Simulation summary

[PBE0-D3(BJ)//ωB97X-D3(BJ)] SiF₄ + AlCl₃ → SiClF₃ + AlCl₂F (gas-phase ligand exchange) (remark: not checked against measurements): ΔrH(298 K) = 30.8 kJ mol⁻¹
[CCSD(T)//PBE0-D3(BJ)] gas-phase reaction Ti(NHtBu)(OMe)3 → Ti(NH2)(OMe)3 + Me2C=CH2 (remark: not checked against measurements): ΔH_rxn at 298 K = 77.4 kJ mol⁻¹
[PBE0-D3(BJ)//ωB97X-D3(BJ)] gas-phase ligand exchange WH2Cp2 + AlCl3 → WHCp2Cl + AlHCl2 (remark: not checked against measurements): ΔrH(298 K) = 79.7 kJ mol⁻¹
[RPBE//PBE0-D3(BJ)] gas-phase reaction SiH3I → SiH3 + I (remark: not checked against measurements): ΔrH(298 K) = 274.3 kJ mol⁻¹
[ωB97M-V//ωB97X-D3(BJ)] gas-phase silylation SiH(N(CH3)2)3 + SiH4 → CH3N(CH3)SiH(SiH3)N(CH3)CH3 + HN(CH3)2 (remark: not checked against measurements): ΔrH(298 K) = 89.5 kJ mol⁻¹, reaction Gibbs free energy (T = 100 °C, p = 1 bar) = 70.9 kJ mol⁻¹, reaction Gibbs free energy (T = 200 °C, p = 1 bar) = 65.8 kJ mol⁻¹, reaction Gibbs free energy (T = 300 °C, p = 1 bar) = 60.8 kJ mol⁻¹, reaction Gibbs free energy (T = 400 °C, p = 1 bar) = 55.7 kJ mol⁻¹
[PBE0-D3(BJ)//ωB97X-D3(BJ)] gas-phase abstraction Ru(dmbd)(CO)3 + NH2 → Ru(CH3C(CH2)C(CH2)CH2)(CO)3 + NH3, dmbd: 2,3-dimethylbutadiene (remark: the same calculation in ωB97M-V missed its lab check on transition metals' reaction enthalpies): ΔrH(298 K) = -59.2 kJ mol⁻¹
[PBE0-D3(BJ)] gas-phase reaction Rh(hfac)(CO)2 + NH3 → Rh(NH2)(CO)2 + Hhfac, hfac: hexafluoroacetylacetonato (remark: not checked against measurements): ΔH_rxn at 298 K = 158.6 kJ mol⁻¹, reaction entropy change at 298 K, 1 bar = 56 J/(mol K)
[PW6B95-D3(BJ)//ωB97X-D3(BJ)] the gas-phase abstraction MoF5 + SiH3 → MoF4 + SiH3F (remark: the same calculation in ωB97M-V missed its lab check on transition metals' reaction enthalpies): ΔrH(298 K) = -238.9 kJ mol⁻¹
[ωB97M-V//PBE0-D3(BJ)] gas-phase reaction Al(acac)Cl2 → Al(CH3C(O)CHC(CH2)O)Cl2 + H, acac: acetylacetonate (remark: not checked against measurements): ΔrH(298 K) = 392.8 kJ mol⁻¹
[PW6B95-D3(BJ)//ωB97X-D3(BJ)] gas-phase formation of SiH₂ClI and HI from SiH₂I₂ and HCl by protonolysis: ΔrH(298 K) = -12.0 kJ mol⁻¹
[ωB97M-V//ωB97X-D3(BJ)] vapor-phase reaction of the acetylacetonate complex Rh(acac) with SiH₂Cl₂ yielding RhH(SiHCl₂)(acac), acac: acetylacetonate (remark: this method missed its lab check on transition metals' reaction enthalpies; a ground state's spin is unsure; the bond is only partly broken in the product): ΔrH(298 K) = -194.8 kJ mol⁻¹, reaction Gibbs free energy (T = 100 °C, p = 1 bar) = -123.8 kJ mol⁻¹, reaction Gibbs free energy (T = 200 °C, p = 1 bar) = -104.0 kJ mol⁻¹, reaction Gibbs free energy (T = 300 °C, p = 1 bar) = -84.4 kJ mol⁻¹, reaction Gibbs free energy (T = 400 °C, p = 1 bar) = -64.9 kJ mol⁻¹
[CCSD(T)//ωB97X-D3(BJ)] gas-phase oxygen atom transfer (OAT) reaction of PtCl₂(CO) with N₂O forming PtOCl₂(CO) and N₂ (remark: the same calculation in ωB97M-V missed its lab check on transition metals' reaction enthalpies; a large T1 diagnostic; strong spin-orbit coupling is left out): ΔrH(298 K) = -45.2 kJ mol⁻¹
[r2SCAN-D4//PBE0-D3(BJ)] gas-phase reaction Ta(NMe2)5 + H2 → TaH(NMe2)4 + HNMe2 (remark: not checked against measurements): ΔH_rxn at 298 K = 59.8 kJ mol⁻¹
[ωB97M-V//ωB97X-D3(BJ)] gas-phase formation of SiHCl₂NHC(CH₃)₃ and H₂ from SiH₂Cl₂ and (CH₃)₃CNH₂ by protonolysis: ΔrH(298 K) = -67.8 kJ mol⁻¹, reaction Gibbs free energy (T = 100 °C, p = 1 bar) = -48.3 kJ mol⁻¹, reaction Gibbs free energy (T = 200 °C, p = 1 bar) = -42.9 kJ mol⁻¹, reaction Gibbs free energy (T = 300 °C, p = 1 bar) = -37.8 kJ mol⁻¹, reaction Gibbs free energy (T = 400 °C, p = 1 bar) = -32.8 kJ mol⁻¹
[PBE0-D3(BJ)//ωB97X-D3(BJ)] the gas-phase oxygen transfer MoO2(acac)2 + CO → MoO(acac)2 + CO2, acac: acetylacetonate (remark: the same calculation in ωB97M-V missed its lab check on transition metals' reaction enthalpies): ΔrH(298 K) = -40.8 kJ mol⁻¹
[CCSD(T)//ωB97X-D3(BJ)] TiI₄ + SiH(CH₃)₃ → TiHI₃ + SiI(CH₃)₃ (gas-phase ligand exchange) (remark: not checked against measurements): ΔrH(298 K) = 80.2 kJ mol⁻¹